Computed values

## LiCa2NTe (space group P4/mmm)
DFT (r2SCAN) results
volume per atom: 20.4 Å³ per atom

## HgZnSSe (space group Cm)
DFT (r2SCAN) results
volume per atom: 24.2 Å³ per atom